{"compound": "InGa2AlO6", "space_group": "R-3", "method": "HSE03", "computed bandgap energy [eV]": 4.18}
{"compound": "KVS2O8", "space_group": "R-3", "system": "neutral V interstitial, 36-atom cell", "method": "DFT (r2SCAN)", "total spin moment ms of the cell [μ_B]": 11, "largest atomic spin magnetic moment [μ_B]": 2.303}
{"compound": "Na", "space_group": "Im-3m", "system": "substitutional cadmium, sublattice concentration 1/32", "method": "DFT (r2SCAN)", "near-Fermi-level density of states (DOS, window half-width ≈ 0.4 eV) [states/eV per atom]": 0.469}
{"compound": "In3Al3As4Sb2", "space_group": "Cm", "system": "lead dopant on an indium site (next to 2 As and 2 Sb), sublattice concentration 1/9", "method": "PET-OMat-S (machine-learned potential)", "substitution energy E_sub [eV]": 0.85}
{"compound": "Y3Ag2Al", "space_group": "P-3m1", "method": "DFT (r2SCAN)", "a [Å]": 5.115, "lattice parameter c [Å]": 6.318, "volumetric mass density [g/cm^3]": 5.910, "mean nearest-neighbour distance [Å]": 3.084, "separation of the closest pair of atoms [Å]": 3.046}
{"compound": "β-Po", "system": "neutral carbon interstitial, 32-atom host supercell", "method": "TM", "near-Fermi-level density of states (DOS, window half-width ≈ 0.4 eV) [states/eV per atom]": 0.611}
{"compound": "CdI2-type TiTe2", "system": "vanadium dopant on a titanium site, sublattice concentration 1/9", "method": "rev-vdW-DF2", "substitution energy E_sub [eV]": 1.31}
{"compound": "Ti2GeN", "space_group": "R-3m", "method": "DFT (r2SCAN)", "near-Fermi-level density of states (DOS, window half-width ≈ 0.4 eV) [states/eV per atom]": 0.648}